## C4H5F2NO2 (#14), 1.5 GPa
DFT (r2SCAN) results
mean electron mass: 3.04 electron masses

## Na2Se2Sr (#164)
DFT (r2SCAN) results
mean electron mass: 0.25 electron masses

## KH2PO3S (Cm)
DFT (PBEsol) results
mean electron mass: 0.45 electron masses

## C4F6I2Te (#15)
rVV10 results
mean electron mass: 2.22 electron masses

## Cd2MgTe7Zn4 (#160), 1 GPa
DFT (r2SCAN) results
mean electron mass: 0.12 electron masses

## BrCl2Rb3 (#164)
TPSS results
mean electron mass: 0.42 electron masses

## rhombohedral indium oxide, +6.75% [1-100]/[11-20] shear strain
HLE16 results
mean electron mass: 0.23 electron masses
lab value: unstrained In2O3 (Ia-3): electron mass = 0.3 m_e (density-of-states)

## C6H18N8O6Te2 (#2)
r²SCAN+D3(BJ) results
mean electron mass: 2.59 electron masses

## HfZr2S3Se3 (Cm), -0.8% biaxial strain in the (001) plane
rev-vdW-DF2 results
remark: doubtful
mean electron mass: 0.50 electron masses

## CdKNaS4Sn (#82), +2.25% [100]/[001] shear strain
DFT (r2SCAN) results
mean electron mass: 0.32 electron masses

## tribromofluoromethane (CBr3F) (#62), 4.5 GPa
GLLB-SC results
remark: doubtful
mean electron mass: 2.95 electron masses

## C10H8I2N2Pt (#15), 0.5 GPa
rVV10 results
remark: doubtful
mean electron mass: 2.61 electron masses